Simulation summary

We ran PBEsol on As at the Te position (site 3 of 3) in a sheet of ordered AlTe₀.₅Se₀.₅ (doped with 11.1% arsenic) and found that its VBM depth below vacuum is 5.26 eV.